Computed values

We ran MACE-MPA-0 (machine-learned potential) on Ga₂MoTa₃C₂ (P3m1, trigonal) and found that its formation energy per atom is -0.4 eV atom⁻¹.
When Hf2ZrVN4 (Pmmm) is calculated with TM (remark: doubtful: it includes the strain energy of another functional's geometry), the formation energy per atom is -1.6 eV atom⁻¹.
When Au₂PdNiSb₈ (I4/mmm, tetragonal) is calculated with HSE06, the formation energy per atom is 0.0 eV atom⁻¹.
We ran r2SCAN on Ca4N2BrI (R-3m) and found that its formation energy per atom is -1.6 eV atom⁻¹.
We ran r2SCAN on Pt₂HfO₆ (P3̄1m, trigonal) and found that its formation energy per atom is -1.6 eV atom⁻¹.
When Ru₃Fe₃NbTa₂Ti₃ (Cmm2, orthorhombic) is calculated with PET-OMat-S (machine-learned potential), the formation energy per atom is -0.4 eV atom⁻¹.
We ran LDA on BaSrPtO3 (C2/m) (remark: doubtful: it includes the strain energy of another functional's geometry) and found that its formation energy per atom is -2.4 eV atom⁻¹.
When RhMo₂Ta₃ (P4/mmm, tetragonal) is calculated with rSCAN (remark: doubtful: it includes the strain energy of another functional's geometry), the formation energy per atom is -0.3 eV atom⁻¹.
When Cd₃SbCl₃ (Pm, monoclinic) is calculated with r2SCAN, the formation energy per atom is -0.9 eV atom⁻¹.
When GaAlK₂S₄ (C2, monoclinic) is calculated with r2SCAN, the formation energy per atom is -1.4 eV atom⁻¹.
When ScHgRbF₆ (P312, trigonal) is calculated with SevenNet-0 (machine-learned potential), the formation energy per atom is -2.9 eV atom⁻¹.
We ran HSE06 on PtMoHf₂ (Fm3̄m, cubic) (remark: doubtful: it includes the strain energy of another functional's geometry) and found that its formation energy per atom is -0.7 eV atom⁻¹.
We ran PET-MAD-S 1.6 (machine-learned potential) on Sn₂AgAuPd (P3m1, trigonal) and found that its formation energy per atom is -0.1 eV atom⁻¹.
We ran PBEsol on Ca₂SrBaO₂Te₂ (P3m1, trigonal) and found that its formation energy per atom is -2.1 eV atom⁻¹.
When BiIn₂Ni₄Ti₄Sb (I4̄, tetragonal) is calculated with LDA (remark: doubtful: it includes the strain energy of another functional's geometry), the formation energy per atom is -0.4 eV atom⁻¹.
When SnAg₂F₆ (P3̄1m, trigonal) is calculated with r2SCAN, the formation energy per atom is -2.1 eV atom⁻¹.